First-principles data

Calculations on the Pd_Ta defect 4.0 Å beneath the Al-terminated (110) surface of Al₃Ta with rev-vdW-DF2 yield a height of Pd above the clean surface's top atoms of -3.58 Å, a displacement of Pd from the lattice site of 0.39 Å, a distance from Pd to the nearest Al of 2.67 Å, a Bader charge of Pd of -1.71 e and a largest displacement of a host atom of 0.16 Å.